Simulation summary

Calculations on a S_Sc substitutional defect at the Σ3 (112)[11̄0] symmetric tilt GB in Al₃Sc (L1_2) (on the most open Sc site of the GB, 1 solute/1.64 nm²) with r²SCAN (remark: not checked against measurements) yield an impurity segregation energy with respect to a substitutional lattice site in bulk Al₃Sc (negative if bound) of -1.98 eV.